With r2SCAN+rVV10, we obtain for K2ThSnS4 in P2/m a calculated band gap of 1.54 eV. With HSE06, we obtain for monoclinic RbAuInCl6 in C2, no. 5 a calculated band gap of 1.75 eV. With HSE06, we obtain for monoclinic C13H14BrNO4 in C2, no. 5 a calculated band gap of 3.77 eV. Calculations on trigonal LaMgPt2Zn2 in P-3m1, no. 164 with r2SCAN yield a calculated band gap of 0.00 eV. With r2SCAN+rVV10, we obtain for monoclinic Na3AgPu2Se6 in C2/m, no. 12 a calculated band gap of 0.24 eV. Calculations on Ba3GaSn3 in C2/m with HSE06 yield a calculated band gap of 0.00 eV. With r2SCAN, we obtain for orthorhombic Sc8IrAl2 in Immm, no. 71 a calculated band gap of 0.00 eV. With HSE06, we obtain for trigonal AgAuNb2S4 in P-3m1, no. 164 a calculated band gap of 0.16 eV. With r2SCAN+rVV10, we obtain for C18H26N4O10S2 in P-1 a calculated band gap of 3.19 eV. With HSE06, we obtain for orthorhombic CrO3 in Ama2, no. 40 a calculated band gap of 3.41 eV. In the lab, it shows an optical gap of 2.0 eV (crystalline). Calculations on cubic IrF3 in Fd-3m, no. 227 with HSE06 yield a calculated band gap of 3.49 eV. With HSE06, we obtain for rhombohedral CaMgAu4Sn2 in R-3m, no. 166 a calculated band gap of 0.00 eV.